- 1T-PtS2 [P-3m1], +1.5% biaxial strain in the (10-10) plane: optB88-vdW E<sub>strained</sub> − E<sub>unstrained</sub> 2.913 meV per atom, average of the two in-plane principal stresses (tension taken as positive) 1.581 GPa
- Sc3GaO [Pm-3m]: PBEsol (remark: without LO-TO splitting) top zone-centre optical mode 532 cm-1
- Ge1 In4 O14 Si3 [No. 6]: HSE06 theoretical min. direct gap 4.077 eV
- Cd1 O3 Sr2 [No. 164]: LDA (VWN) theoretical min. direct gap 2.286 eV